Calculated properties

| Compound | Case | Functional | Remark | Result |
|---|---|---|---|---|
| metal-ferroelectric-metal stack of (111)-oriented Pca2_1 Hf0.5Zr0.5O2 and Rh(111) electrodes at zero bias | 6 cation planes thick, ordered alloy, fcc Rh strained to fit the film, abrupt single-domain model, polarization counted from cubic fluorite, polarized from bottom to top, with one O vacancy just above cation plane 1 from the bottom (by its place in the cubic fluorite), on a site that is threefold in the bulk, one per 45 Å², neutral cell | RPBE on r2SCAN+rVV10 geometries | not checked against measurements; the vacancy moved to another sort of site, and these values are for that one | vacancy formation energy (relative to O2 at 0 K, uncorrected) 2.60 eV |
| amorphous 2:1:3 indium-gallium-zinc oxide | H atom (neighbours In at 1.78 Å (which has 4 O), Zn at 1.80 Å (3 O); nearest O at 2.48 and 2.57 Å) at an O vacancy holding one H (charge -1; as H on metal; the missing O was bonded to 2 In and 1 Ga; nearest metals In at 1.9 Å, Ga at 1.9 Å, In at 2.4 Å, Zn at 2.6 Å and Zn at 3.3 Å) | DFT (r2SCAN) | such values missed their lab check, which had only other elements; a learned potential made the glass; it may ionize in a larger cell; metals trap two of the electrons, and in HSE06 such forms are almost never as stable as charge +1 | quadrupole coupling C_Q of ²H 0.068 MHz; field-gradient asymmetry η 0.21 |